Computed values

crystal  theory  nearest surface Rh distance from adsorbate N [Å]  intramolecular N–N bond length of the adsorbed species [Å]  d_N–H of the adsorbed species [Å]
NHN_ads on rhodium (211)  rev-vdW-DF2  1.99  1.38  1.03